Simulation summary

* gaseous Ru(OH)Cl3: PW6B95-D3(BJ)//ωB97X-D3(BJ) S–T gap (E$_{triplet}$ − E$_{singlet}$) 27.4 kJ/mol
* gaseous Ir(N(CH3)2)Cl2: r²SCAN-D4//ωB97X-D3(BJ) (remark: strong spin-orbit coupling is left out) S–T gap (E$_{triplet}$ − E$_{singlet}$) 20.9 kJ/mol
* gaseous Mo(OC6H5)(N(CH3)2)3: PBE0-D3(BJ)//ωB97X-D3(BJ) S–T gap (E$_{triplet}$ − E$_{singlet}$) 18.3 kJ/mol
* gaseous Rh(SiHCl2)Cl2: r²SCAN-D4//ωB97X-D3(BJ) (remark: a ground state's spin is unsure) S–T gap (E$_{triplet}$ − E$_{singlet}$) -14.9 kJ/mol